Formula; Space group; System; Functional; Remark; Result
cuprite Cu2O; -; P dopant on an O site; r2SCAN with HSE06 band edges; "such peaks were too low in GaN; this method missed its lab check on levels"; PL peak position for radiative hole capture by the -1 charge state 1.02 eV
surface reaction MoH(CO)_ads → Mo(CO)_ads + H_ads on single-crystal Mo(110); -; -; RPBE//rev-vdW-DF2; this method puts whole depositions too far uphill; ΔE_rxn (species adsorbed separately) 0.19 eV
gas-phase reaction Sc(OMe)3 + NH3 → Sc(NH2)(OMe)2 + MeOH; -; -; PBE0-D3(BJ); "not checked against measurements; the saddle lies below the separated products; the reactants first form a complex; the barrier from the reactants' complex may be much higher"; "enthalpy of activation at 298 K (one step, relative to separated reactants) -29.1 kJ mol⁻¹; activation entropy ΔS‡ at 298 K and 1 bar, elementary step, referenced to the isolated reactants -165 J/(mol K)"
P in place of one Si atom 4.5 Å below the Si-terminated IrSi(011) surface; -; axes b < a < c; r2SCAN+rVV10 on rescaled rev-vdW-DF2 geometries; the same calculation in rev-vdW-DF2 missed its lab check on pure metals; E_subst for P replacing Si, with μ(P) = E(PH3, gas) − (3/2)E(H2, gas) and μ(Si) = E(solid Si) per atom 0.17 eV
p(2×2) asymmetric-dimer reconstruction of clean Si(100); -; "surface Si atom (bonded to 3 Si, and to C of the adsorbate; 0.4 Å below the adsorbate-free surface's top heavy atom; one of 2 alike) beside intact adsorbed MgCp2, adsorbed at an areal density of 0.85/nm²"; PBEsol ΔSCF on r2SCAN+rVV10 geometries; "its lab check passed, but had no case like this; partly dissociated, with a bond stretched by over 18%"; "Si 2p3/2 BE (vs. E_vac of the adsorbate-free surface, one-point calibration to experiment) 104.69 eV; Si 2p3/2 binding energy shift relative to the substrate peak 0.35 eV"
reaction RuH2(PF3)4(g) + Al(CH3)3(g) → RuAl(s) + 4 PF3(g) + 1/2 C2H6(g) + 2 CH4(g); -; -; rev-vdW-DF2; this method missed its lab check, putting depositions too far uphill; "ΔE_elec of reaction -0.78 eV; Gibbs reaction energy at 200 °C, all gases at 1 bar each -3.71 eV; Gibbs reaction energy at 300 °C, all gases at 1 bar each -4.30 eV; Gibbs reaction energy at 400 °C, all gases at 1 bar each -4.88 eV"
free-standing (-111) slab of monoclinic (P21/c) Hf0.5Zr0.5O2 with 6 cation layers; -; Hf and Zr in alternate planes, bare, doped with 1 Sr for Hf and 1 O vacancy per 44 Å² cell, dopants in the outermost cation layer; r2SCAN on r2SCAN+rVV10 geometries; the same calculation in r2SCAN+rVV10 missed its lab check; segregation energy from the film's middle (negative if favorable) -2.503 eV per Sr
polar orthorhombic Hf0.5Zr0.5O2 (space group Pca2_1) with 6.25% of the cations replaced by Sc and 3.12% by W; -; zero external stress, random alloy modelled by one Zr15Hf14Sc2WO64 SQS; r2SCAN+rVV10; -; "mean Sc charge state from Bader partitioning, positive for electron loss 2.13 e; mean Hf charge state from Bader partitioning, positive for electron loss 2.73 e; mean Zr charge state from Bader partitioning, positive for electron loss 2.69 e; mean W charge state from Bader partitioning, positive for electron loss 3.14 e; mean O charge state from Bader partitioning, positive for electron loss -1.34 e"
gaseous CF3CF2CHF2; -; name: 1,1,1,2,2,3,3-heptafluoropropane; r2SCAN-D4//ωB97X-D3(BJ); this method's mean absolute error is over its lab check's limit; VIE 12.07 eV
interstitial H in amorphous InGaZnO4 of low density (5.53 g/cm³); -; 168-atom sample no. 7; DD-PBE0 + transition-state theory with r2SCAN prefactors; "a learned potential made the glass; the activation energy is too high, to judge by measurements"; "log₁₀ Dq (cm² s⁻¹), q = +1, at 100 °C -17.4; log₁₀ Dq (cm² s⁻¹), q = +1, at 200 °C -14.0; log₁₀ Dq (cm² s⁻¹), q = +1, at 300 °C -11.8; log₁₀ Dq (cm² s⁻¹), q = +1, at 400 °C -10.2"
elementary step C2H4* + O* → CH2CH* + OH* on Ru(0001); -; -; r2SCAN+rVV10//rev-vdW-DF2; not checked against measurements; ΔE_rxn (species adsorbed separately) 0.46 eV
Pd2BiO4; P-1; r2SCAN-relaxed structure, a < b < c; PBEsol + Boltzmann transport with a constant mean free path; "the same calculation in r2SCAN missed its lab check; it has a gap, or nearly one, in some functional, so may be no metal; so anisotropic that a polycrystal's value can lie far from the mean"; "apparent carrier density 1/(e·abs(⟨RH⟩)) at 295 K 0.327 ×10²² cm⁻³; Hall mobility per nanometre of carrier mean free path (T = 295 K) 3.98 cm2/V·s"
the reaction CH2C(CH)OH* → CH2COH* + CH* on Ir(111); -; -; optB88-vdW//rev-vdW-DF2; not checked against measurements; ΔE_rxn (species adsorbed separately) -0.47 eV
hexagonal BN; -; F dopant on a N site, chemical potentials referenced to the elemental phases; rev-vdW-DF2 with HSE06 band edges; not checked against measurements; "E_form (EF at midgap) 2.99 eV; lowest-formation-energy charge state at midgap 0.00 e"
a-Si3N4 with 4.3 NH2/nm² and 4.3 NH/nm²; -; reaction N-H* + SiPh(OMe)3 → N-SiPh(OMe)2* + MeOH (SiPh(OMe)3 = trimethoxy(phenyl)silane), simulation cell cross-section 1.16 nm²; optB88-vdW//r2SCAN+rVV10; "r2SCAN+rVV10 missed its lab check on barriers; its edge-sharing tetrahedra may be unusually reactive; one patch of a glass that a learned potential made; the slab has a lower form"; apparent barrier (transition state vs. separated reactants) 0.19 eV
P21/c HfO2 co-doped with 12.5% La and 6.25% Ge on the cation sublattice, charge-compensated by vacancies on 3.12% of O sites; -; zero external stress, random alloy modelled by one Hf26La4Ge2O62 SQS; r2SCAN+rVV10; the monoclinic phase is strongly distorted; "average dynamical charge of La, Born (transverse) 4.28 e; average dynamical charge of Hf, Born (transverse) 5.09 e; average dynamical charge of Ge, Born (transverse) 4.23 e; average dynamical charge of O, Born (transverse) -2.55 e"